UGeO4 in I41/a
functional: r²SCAN
maximum local spin moment: 1.983 μB

Co3Fe2NiPd2 in P-1
functional: EAM (force field)
remark: doubtful: the cells may differ in a second way, such as a distortion that only some of them made, so their differences needn't come from the stated change
mixing energy relative to Fe2Co3Ni3 and Fe2Co3Pd3 in the C2/m structure: 7.612 meV/atom

NZr2 in I41/amd, (001)-oriented surface, film 7.1 angstroms in thickness
functional: MS1
E_vac − E_F: 3.2 eV

Br6Cs2U in Fm-3m, Gd-for-U substitution, 1 in every 4 substituted
functional: GGA-PBEsol
energy of substitution: -2.6 eV

Mg2Si in Pnma
functional: LDA
average DOS within approximately ±0.4 eV of the Fermi level: 0.213 states/eV per atom

Ag2Al2La in P4/nmm
functional: GGA-PBEsol
C33: 106.7 GPa
C44: 43.79 GPa
isotropic Poisson ratio (VRH): 0.336
v_L (polycrystal): 4.433 km/s
polycrystalline shear wave velocity: 2.203 km/s
Debye characteristic temperature from elastic data: 267.9 K

Ge3Pb5 in Fmm2
functional: GGA-PBEsol
formation energy from the elements: 0.3 eV/atom

MnNiF6 in R-3, (11-20) surface, 9.9 Å film
functional: PBEsol+DMFT
calculated E_gap: 2.8 eV

Al4CuTi in I4/mmm
functional: HSE06
average DOS within approximately ±0.4 eV of the Fermi level: 0.559 states/eV per atom

Ga2STe2 in Imm2, (100) surface, 10.3 Å film
functional: HSEsol+SOC
remark: doubtful: it includes the strain energy of another functional's geometry
specific surface energy: 0.4 J/m²

MoFeRhNi in I-4m2
functional: r²SCAN
average DOS within approximately ±0.2 eV of the Fermi level: 0.577 states/eV per atom
average band velocity magnitude at E_F: 3.955 10⁵ m/s
spin polarization near E_F: -5.43 %
maximum local spin moment: 2.733 μB

CaGaInLa in F-43m, (110)-oriented surface, film 5.3 angstroms in thickness
functional: r²SCAN
average DOS within approximately ±0.2 eV of the Fermi level: 1.105 states/eV per atom

MgAu2F8 in C2/m
functional: r²SCAN+D3(BJ)
remark: doubtful
hole eff. mass (directional harmonic avg.): 4.666 m0

Fe8Nb3Y in P3m1, neutral Fe-site vacancy (next to 6 Fe, 3 Nb and 3 Y), 36-site supercell
functional: HSE06
net magnetic moment of the simulation cell (spin only): 50.77 μB
maximum local spin moment: 3.036 μB

Ir2PdSn4 in R-3m, Pb substituting for Sn (6-fold site), 1 in 16
functional: OFR2
average DOS within approximately ±0.4 eV of the Fermi level: 0.434 states/eV per atom

AuMgPtSc in F-43m, (110)-oriented surface, film 9.2 angstroms in thickness
functional: GGA-PBEsol
specific surface energy: 1.3 J/m²